RPBE//rev-vdW-DF2 gives NH-covered Rh(100) (slab area 1.16 × 10⁻¹⁴ cm² per cell) a mean formation energy per adsorbate at 0.9 per nm², against NH$_3$(g) and H$_2$(g) of 0.10 eV, a mean formation energy per adsorbate at 3.4 per nm², against NH$_3$(g) and H$_2$(g) of 0.12 eV, a mean formation energy per adsorbate at 5.2 per nm², against NH$_3$(g) and H$_2$(g) of 0.23 eV and a mean formation energy per adsorbate at 6.9 per nm², against NH$_3$(g) and H$_2$(g) of 0.28 eV. rev-vdW-DF2 predicts that an adlayer of acac on Al/Cu-terminated θ-CuAl2(101) (1.88 nm² cell, acac: acetylacetonate) (remark: not checked against measurements) has a coverage-dependent average formation energy per adsorbate, θ = 0.5 nm⁻², relative to CH$_4$, H$_2$O and H$_2$ in the gas phase of 3.35 eV, a coverage-dependent average formation energy per adsorbate, θ = 1.1 nm⁻², relative to CH$_4$, H$_2$O and H$_2$ in the gas phase of 3.37 eV, a coverage-dependent average formation energy per adsorbate, θ = 1.6 nm⁻², relative to CH$_4$, H$_2$O and H$_2$ in the gas phase of 3.40 eV, a coverage-dependent average formation energy per adsorbate, θ = 2.1 nm⁻², relative to CH$_4$, H$_2$O and H$_2$ in the gas phase of 3.44 eV and a coverage-dependent average formation energy per adsorbate, θ = 3.2 nm⁻², relative to CH$_4$, H$_2$O and H$_2$ in the gas phase of 3.63 eV. RPBE//rev-vdW-DF2 predicts that Al(CH$_3$)-covered Ir(100) (slab area 1.19 × 10⁻¹⁴ cm² per cell) (remark: not checked against measurements) has an average formation energy per adsorbed species at 0.8 per square nanometre, referred to solid aluminum and the gases CH$_4$ and H$_2$ of -1.83 eV, an average formation energy per adsorbed species at 6.7 per square nanometre, referred to solid aluminum and the gases CH$_4$ and H$_2$ of -1.84 eV, an average formation energy per adsorbed species at 8.4 per square nanometre, referred to solid aluminum and the gases CH$_4$ and H$_2$ of -1.50 eV, an average formation energy per adsorbed species at 9.2 per square nanometre, referred to solid aluminum and the gases CH$_4$ and H$_2$ of -1.29 eV and an average formation energy per adsorbed species at 10.1 per square nanometre, referred to solid aluminum and the gases CH$_4$ and H$_2$ of -1.12 eV. r²SCAN+rVV10//rev-vdW-DF2 predicts that an adlayer of atomic Al on Al-terminated D023-ZrAl3(110) (slab area 1.47 × 10⁻¹⁴ cm² per cell) (remark: not checked against measurements) has an E$_f$ per adsorbate at 0.7 nm⁻² (average, referenced to bulk Al) of 0.05 eV, an E$_f$ per adsorbate at 2.0 nm⁻² (average, referenced to bulk Al) of 0.06 eV and an E$_f$ per adsorbate at 16.3 nm⁻² (average, referenced to bulk Al) of 0.02 eV.